Formula & Symmetry & Method & Remark & ΔH$_f$ [eV/atom] \\
\hline
Ta6ZrC7 & Immm & LDA & doubtful: it includes the strain energy of another functional's geometry & -0.77 \\